Computed values

## Nb3S4 (space group P6_3/m), niobium-site iron, with 16.7% iron
hybrid DFT (HSE06) results
total spin magnetic moment of the cell: 2.403 μB
maximum atom-resolved spin moment: 3.329 μB

## RuCaO4 (space group I4_1/amd), calcium-site magnesium, 1 of 6 replaced
DFT (PBEsol) results
total spin magnetic moment of the cell: 0.000 μB
maximum atom-resolved spin moment: 0.813 μB

## Sr2RbO6I (space group R-3), iodine-site sulfur, 1 of 4 replaced
OFR2 results
total spin magnetic moment of the cell: 1 μB
maximum atom-resolved spin moment: 0.147 μB

## ZnCaSbH (space group R3m), antimony-site tin, 1 of 8 replaced
DFT (PBEsol) results
remark: doubtful
total spin magnetic moment of the cell: 0.380 μB
maximum atom-resolved spin moment: 0.036 μB